formula & symmetry & case & theory & remark & result \\
\hline
InGa2SbAs2 & P3m1 & (11-20) surface, 8.4 Å film & DFT (LDA) & - & mean distance to the nearest neighbour 2.484 Å; distance between the film's outermost nuclei 7.040 Å; shortest distance between two atoms 2.410 Å \\
Mn (manganese) & Fm-3m & (0 0 1) facet, film thickness 3.5 Å & DFT-PBE & doubtful & mean distance to the nearest neighbour 2.275 Å; distance between the film's outermost nuclei 1.448 Å; shortest distance between two atoms 2.275 Å \\
LaAu3(0001) slab & P63/mmc & film thickness 9.4 Å & DFT-PBEsol & - & mean distance to the nearest neighbour 2.941 Å; distance between the film's outermost nuclei 7.001 Å; shortest distance between two atoms 2.895 Å \\
In (indium) & P63/mmc & (0001) facet, film thickness 13.6 Å & DFT-PBEsol & - & mean distance to the nearest neighbour 3.283 Å; distance between the film's outermost nuclei 10.71 Å \\
IrAgTe4(0 1 0) slab & P21/c & film thickness 6.6 Å & DFT-PBEsol & - & mean distance to the nearest neighbour 2.633 Å; distance between the film's outermost nuclei 5.122 Å; shortest distance between two atoms 2.570 Å \\
2H-WTe2 & P63/mmc & sheet, 1 layer & rev-vdW-DF2 & - & mean distance to the nearest neighbour 2.734 Å; height between the outermost atoms 3.642 Å; lattice constant a 3.533 Å \\
B3AlP2As2(0 1 0) slab & Cm & film thickness 8.5 Å & DFT-PBEsol & - & mean distance to the nearest neighbour 2.032 Å; distance between the film's outermost nuclei 7.894 Å; shortest distance between two atoms 1.887 Å \\
PtAgCu2(1 1 0) slab & Pmm2 & film thickness 8.8 Å & DFT-r2SCAN & - & mean distance to the nearest neighbour 2.588 Å; distance between the film's outermost nuclei 6.990 Å; shortest distance between two atoms 2.556 Å \\
MgCuAl2 & Cmcm & (001) surface, 14.1 Å film & DFT-PBEsol & - & mean distance to the nearest neighbour 2.527 Å; distance between the film's outermost nuclei 13.33 Å; shortest distance between two atoms 2.470 Å \\
Ag2InN2I(1 0 0) slab & I-4m2 & film thickness 8.5 Å & DFT-PBEsol & - & mean distance to the nearest neighbour 2.276 Å; distance between the film's outermost nuclei 7.162 Å; shortest distance between two atoms 2.052 Å \\
chalcopyrite lithium gallium selenide(1 1 0) slab & - & film thickness 10.4 Å & DFT-r2SCAN & - & mean distance to the nearest neighbour 2.399 Å; distance between the film's outermost nuclei 9.018 Å; shortest distance between two atoms 2.254 Å \\
romarchite (tin monoxide) & - & two-dimensional crystal, 4 ML & PBE+D3(BJ) & - & mean distance to the nearest neighbour 2.242 Å; height between the outermost atoms 16.70 Å; mean spacing of the layers 4.785 Å \\